Computed values

Within r2SCAN molecular dynamics, one impact of a neutral 25 eV F atom on bare TiN(100) slab (along the surface normal, targeted 0.1 Å off the highest Ti atom, path 0.10 Å from Ti (0.2 Å deep) and 0.10 Å from N (2.2 Å deep), 0 K slab, depth zero at the host's highest atom, positive downward) (remark: one trajectory, not a mean) is found to have a distance from the projectile to its nearest atom (at 27.9 fs) of 2.94 Å.
Within r2SCAN molecular dynamics, one impact of a neutral 5 eV F atom on bare non-crystalline InGaZnO4 (θ = 0°, aim point 0.1 Å from the topmost In atom, impact parameters 1.69 Å to O at the top and 0.10 Å to In at 1.2 Å below the top, T = 0 K, depth positive below the host's topmost atom and negative above) (remark: one trajectory, not a mean; a learned potential made the glass) is found to have a distance from the projectile to its nearest atom (at 1.2 fs) of 2.99 Å, a distance from the projectile to its nearest atom (at 9.8 fs) of 2.49 Å, a distance from the projectile to its nearest atom (at 18.1 fs) of 2.05 Å, a distance from the projectile to its nearest atom (at 26.3 fs) of 1.76 Å, a distance from the projectile to its nearest atom (at 31.4 fs) of 1.55 Å and a distance from the projectile to its nearest atom (at 42.1 fs) of 2.09 Å.
Within r2SCAN molecular dynamics, one impact of a neutral 25 eV He atom on clean (100) surface of tungsten (incidence: normal, impact parameters: 0.93 Å (first-layer W) and 1.44 Å (W, 1.5 Å deep), slab temperature: 0 K, depth origin: topmost host atom, positive downward) (remark: one trajectory, not a mean) is found to have a distance from the projectile to its nearest atom (at 415.6 fs) of 1.67 Å.
Within r2SCAN molecular dynamics, one impact of a neutral 25 eV Ar atom on fluorinated monoclinic HfO2(-111), with 18.3 F per nm², after adding 3.1 HF per nm² (normal incidence, aimed 0.1 Å from the highest Hf atom, on a line passing 0.82 Å from an F 1.7 Å above the top and 0.10 Å from an Hf at the top, slab at 0 K, depths below the host's highest atom, negative above it) (remark: one trajectory, not a mean) is found to have a distance from the projectile to its nearest atom (at 1.2 fs) of 3.23 Å, a distance from the projectile to its nearest atom (at 7.1 fs) of 2.60 Å, a distance from the projectile to its nearest atom (at 13 fs) of 2.02 Å, a distance from the projectile to its nearest atom (at 20.4 fs) of 1.64 Å, a distance from the projectile to its nearest atom (at 29.5 fs) of 2.27 Å and a distance from the projectile to its nearest atom (at 39.8 fs) of 1.98 Å.
Within r2SCAN molecular dynamics, one impact of a neutral 15 eV Ar atom on bare Ge(100) p(2x2) slab with tilted dimers (0° incidence, aimed 0.1 Å from the midpoint of the widest opening between the uppermost atoms, line of flight 1.88 Å from a Ge atom lying 1.6 Å beneath the top and 0.26 Å from another Ge atom lying 3.0 Å beneath the top, T_slab = 0 K, depths below the topmost host atom (negative above)) (remark: one trajectory, not a mean) is found to have a distance from the projectile to its nearest atom (at 49.8 fs) of 1.81 Å, a distance from the projectile to its nearest atom (at 67.3 fs) of 2.39 Å, a distance from the projectile to its nearest atom (at 106.3 fs) of 2.88 Å, a distance from the projectile to its nearest atom (at 124.3 fs) of 3.06 Å, a distance from the projectile to its nearest atom (at 142.3 fs) of 3.39 Å and a distance from the projectile to its nearest atom (at 178.3 fs) of 4.16 Å.
Within r2SCAN molecular dynamics, one impact of a neutral 25 eV Xe atom on amorphous SiO2 (1.4 free OH nm⁻²) (normal incidence, impact parameters 0.34 Å to O (0.6 Å deep) and 1.46 Å to Si (1.2 Å deep), slab at 0 K, depth measured from the topmost host atom, positive inward) (remark: one trajectory, not a mean; a learned potential made the glass) is found to have a distance from the projectile to its nearest atom (at 64.3 fs) of 2.17 Å, a distance from the projectile to its nearest atom (at 85.3 fs) of 2.41 Å, a distance from the projectile to its nearest atom (at 176.8 fs) of 3.29 Å, a distance from the projectile to its nearest atom (at 295.3 fs) of 2.74 Å, a distance from the projectile to its nearest atom (at 416.8 fs) of 3.15 Å and a distance from the projectile to its nearest atom (at 578.8 fs) of 3.16 Å.
One impact of a neutral 50 eV Ar atom on bare Ru(0001) (incident along the normal, aimed at a point 0.1 Å from the middle of the widest gap between the top atoms, on a line that passes 1.46 Å from Ru at the top and 1.58 Å from Ru at the top, slab at 0 K, depths below the host's highest atom, negative above it) was studied in r2SCAN molecular dynamics (remark: one trajectory, not a mean), where its distance from the projectile to its nearest atom (at 0.8 fs) equals 4.14 Å, its distance from the projectile to its nearest atom (at 5 fs) equals 3.54 Å, its distance from the projectile to its nearest atom (at 9.2 fs) equals 2.96 Å, its distance from the projectile to its nearest atom (at 13.4 fs) equals 2.42 Å, its distance from the projectile to its nearest atom (at 17.8 fs) equals 1.95 Å and its distance from the projectile to its nearest atom (at 22.6 fs) equals 1.64 Å.
Within r2SCAN molecular dynamics, one impact of a neutral 5 eV Cl atom on Si3N4 (amorphous, rearranged, with NH2 and NH) (normal incidence, impact parameters 1.12 Å to N (4.2 Å deep) and 0.41 Å to Si (5.2 Å deep), slab at 0 K, depth measured from the topmost host atom, positive inward) (remark: one trajectory, not a mean; a learned potential made the glass) is found to have a distance from the projectile to its nearest atom (at 74.8 fs) of 2.01 Å, a distance from the projectile to its nearest atom (at 85.3 fs) of 2.01 Å, a distance from the projectile to its nearest atom (at 131.8 fs) of 1.94 Å, a distance from the projectile to its nearest atom (at 182.8 fs) of 1.93 Å, a distance from the projectile to its nearest atom (at 253.3 fs) of 2.61 Å and a distance from the projectile to its nearest atom (at 310.3 fs) of 3.53 Å.
One impact of a neutral 50 eV Ar atom on bare MgO(100) (incident along the normal, aimed at a point 0.1 Å from the highest Mg atom, on a line that passes 0.10 Å from Mg at the top and 0.09 Å from O 2.1 Å below the top, slab at 0 K, depths below the host's highest atom, negative above it) was studied in r2SCAN molecular dynamics (remark: one trajectory, not a mean), where its distance from the projectile to its nearest atom (at 0.8 fs) equals 4.06 Å, its distance from the projectile to its nearest atom (at 5 fs) equals 3.41 Å, its distance from the projectile to its nearest atom (at 9.2 fs) equals 2.76 Å, its distance from the projectile to its nearest atom (at 13.4 fs) equals 2.11 Å, its distance from the projectile to its nearest atom (at 17.7 fs) equals 1.51 Å and its distance from the projectile to its nearest atom (at 20.8 fs) equals 1.35 Å.
Within r2SCAN molecular dynamics, one impact of a neutral 25 eV Xe atom on Si(100)-(2×1), with one Cl on each dimer atom (incident along the normal, aimed at a point 0.1 Å from the highest Si atom, on a line that passes 0.75 Å from Cl 1.9 Å above the top and 0.10 Å from Si at the top, slab at 0 K, depths below the host's highest atom, negative above it) (remark: one trajectory, not a mean) is found to have a distance from the projectile to its nearest atom (at 63.2 fs) of 2.93 Å, a distance from the projectile to its nearest atom (at 81.3 fs) of 2.90 Å, a distance from the projectile to its nearest atom (at 201.2 fs) of 3.13 Å, a distance from the projectile to its nearest atom (at 363.2 fs) of 3.05 Å, a distance from the projectile to its nearest atom (at 459.2 fs) of 3.98 Å and a distance from the projectile to its nearest atom (at 579.2 fs) of 4.40 Å.
Within r2SCAN molecular dynamics, one impact of a neutral 35 eV Ar atom on slab of Si0.5Ge0.5(100)-(2×1) with one Cl at each end of every surface dimer (along the surface normal, aimed 0.1 Å off the outermost atom (Cl), line of flight 0.10 Å from Cl located 2.0 Å above the top and 0.75 Å from Ge at the top, substrate at 0 K, depths positive below the host's highest atom, negative above) (remark: one trajectory, not a mean) is found to have a distance from the projectile to its nearest atom (at 1 fs) of 3.67 Å, a distance from the projectile to its nearest atom (at 6 fs) of 3.02 Å, a distance from the projectile to its nearest atom (at 11 fs) of 2.38 Å, a distance from the projectile to its nearest atom (at 16.2 fs) of 1.77 Å, a distance from the projectile to its nearest atom (at 21.4 fs) of 1.45 Å and a distance from the projectile to its nearest atom (at 25.9 fs) of 1.64 Å.
One impact of a neutral 25 eV Ar atom on bare Cu(100) (incident along the normal, aimed at a point 0.1 Å from the highest Cu atom, on a line that passes 0.10 Å from Cu at the top and 1.69 Å from Cu 1.8 Å below the top, slab at 0 K, depths below the host's highest atom, negative above it) was studied in r2SCAN molecular dynamics (remark: one trajectory, not a mean), where its distance from the projectile to its nearest atom (at 45.6 fs) equals 2.82 Å, its distance from the projectile to its nearest atom (at 63.2 fs) equals 3.15 Å, its distance from the projectile to its nearest atom (at 79.6 fs) equals 3.55 Å and its distance from the projectile to its nearest atom (at 95.6 fs) equals 4.00 Å.
One impact of a neutral 25 eV Ar atom on free monolayer of h-BN (incident along the normal, aimed at a point 0.1 Å from the middle of the widest gap between the top atoms, on a line that passes 1.35 Å from N at the top and 1.38 Å from B at the top, slab at 0 K, depths below the host's highest atom, negative above it) was studied in r2SCAN molecular dynamics (remark: one trajectory, not a mean), where its distance from the projectile to its nearest atom (at 75.9 fs) equals 3.29 Å and its distance from the projectile to its nearest atom (at 100.5 fs) equals 3.43 Å.
Within r2SCAN molecular dynamics, one impact of a neutral 15 eV Ar atom on bare non-crystalline Al2O3 (perpendicular incidence, impact site 0.1 Å from the centre of the largest hollow among the top atoms, path missing O (1.6 Å below the top) by 0.60 Å and Al (1.7 Å below the top) by 1.78 Å, slab temperature 0 K, depth origin at the host's highest atom, increasing downward) (remark: one trajectory, not a mean; a learned potential made the glass) is found to have a distance from the projectile to its nearest atom (at 110.6 fs) of 2.54 Å, a distance from the projectile to its nearest atom (at 131.6 fs) of 2.69 Å, a distance from the projectile to its nearest atom (at 149.6 fs) of 3.21 Å, a distance from the projectile to its nearest atom (at 167.6 fs) of 3.60 Å and a distance from the projectile to its nearest atom (at 185.6 fs) of 3.95 Å.